Computed values

clean Co(0001), ordered monolayer of the amine C8H19N (R-NH2 → RNH2*, R = octyl), 4.76 molecules per nm², 1 per cell by r2SCAN+rVV10 on rev-vdW-DF2 geometries (remark: not checked against measurements; uncertain by about 0.2 μB) → adsorption-induced change in the spin magnetic moment of the ferromagnetic slab 0.0 μB per molecule